ordered InSe0.75S0.25 (R3m), -1.6% (0001) biaxial strain by PBE+D3(BJ) -> directionally averaged hole effective mass (harmonic mean) 0.162 m0, average in-plane normal stress (+ tensile, − compressive) -1.257 GPa
Na2SnWO6 (R-3) by LAK -> directionally averaged hole effective mass (harmonic mean) 3.537 m0
NaLaSn2O6 (P4/mmm) by DFT-PBEsol (remark: doubtful) -> directionally averaged hole effective mass (harmonic mean) 1.870 m0
SnSi5C6 (Cm) by DFT-PBE -> directionally averaged hole effective mass (harmonic mean) 0.706 m0
ordered KLi4Ta0.5Nb0.5O5 (P1) by DFT (LDA) (remark: doubtful) -> directionally averaged hole effective mass (harmonic mean) 2.123 m0
ordered In1.5Ga0.5S3 (R3), +1.5% (0001) biaxial strain by DFT-PBEsol (remark: doubtful: the gap is so narrow that the bands may be inverted) -> directionally averaged hole effective mass (harmonic mean) 0.678 m0
ordered Mg0.5Hg0.5Se0.5Te0.5 (Pmm2), lattice parameters set to MgMnSeTe values by MS2 -> directionally averaged hole effective mass (harmonic mean) 0.216 m0
Sr2WTeO8 (I-4) by DFT (r2SCAN) (remark: doubtful) -> directionally averaged hole effective mass (harmonic mean) 3.471 m0
ordered In0.75Ga0.25Te0.5Se0.5 (P3m1), -1% strain applied along the [1-100] axis by r²SCAN+D3(BJ) -> directionally averaged hole effective mass (harmonic mean) 0.205 m0, elastic strain energy 0.603 meV per atom, uniaxial stress σ (positive in tension) -0.575 GPa
ordered MgS0.25Se0.5Te0.25 (Pm) by DFT-PBEsol (remark: doubtful) -> directionally averaged hole effective mass (harmonic mean) 0.534 m0
SrSc2ZrO6 (I-42m) by DFT-PBEsol -> directionally averaged hole effective mass (harmonic mean) 1.077 m0
ordered Ge0.5Sn2.5N4 (Pm) by DFT-PBEsol (remark: doubtful: the gap is so narrow that the bands may be inverted) -> directionally averaged hole effective mass (harmonic mean) 2.131 m0